According to HSE, SrCuSi [P63/mmc] has a mean atomic volume of 23.0 A^3/atom.